We ran B2GP-PLYP-D3(BJ)//ωB97X-D3(BJ) on gas-phase negative ion formation via e⁻ + TaCl5(CO) → TaCl4(CO) + Cl⁻ (remark: not checked against measurements) and found that its thermochemical reaction threshold ΔE(0 K) is 0.08 eV.

We ran ωB97M-V//ωB97X-D3(BJ) on the gas-phase dissociative ionization e⁻ + SiMeCl3 → SiCl3 + CH3⁺ + 2 e⁻ (remark: not checked against measurements) and found that its thermochemical reaction threshold ΔE(0 K) is 13.81 eV.

We ran r2SCAN-D4//ωB97X-D3(BJ) on the gas-phase dissociative electron attachment e⁻ + SiH(OMe)3 → SiH(OMe)2 + OCH3⁻ (remark: not checked against measurements) and found that its thermochemical reaction threshold ΔE(0 K) is 3.47 eV.

When the gas-phase ion-pair formation e⁻ + SnMe3(GeH3) → SnMe2(GeH3)⁺ + CH3⁻ + e⁻ is calculated with r2SCAN-D4//ωB97X-D3(BJ) (remark: not checked against measurements), the thermochemical reaction threshold ΔE(0 K) is 9.27 eV.

When the dissociative attachment of a free electron to VOBr (gas phase, products VBr⁻ and O) is calculated with PBE0-D3(BJ)//ωB97X-D3(BJ) (remark: not checked against measurements; a ground state's spin is unsure), the thermochemical reaction threshold ΔE(0 K) is 5.20 eV.

When the gas-phase DI channel e⁻ + YF3 → 2e⁻ + YF2⁺ + F is calculated with B2GP-PLYP-D3(BJ)//ωB97X-D3(BJ) (remark: not checked against measurements), the thermochemical reaction threshold ΔE(0 K) is 13.15 eV.

We ran ωB97M-V//ωB97X-D3(BJ) on the gas-phase dissociative ionization e⁻ + dmap → (CH3)2NCH2CHCH3⁺ (rearranged) + O + 2 e⁻ (parent molecule: 1-dimethylamino-2-propoxyl radical) (remark: not checked against measurements) and found that its thermochemical reaction threshold ΔE(0 K) is 8.85 eV.

We ran r2SCAN-D4//ωB97X-D3(BJ) on the gas-phase dissociative ionization e⁻ + SiFI2 → SiI2 + F⁺ + 2 e⁻ (remark: not checked against measurements) and found that its thermochemical reaction threshold ΔE(0 K) is 22.43 eV.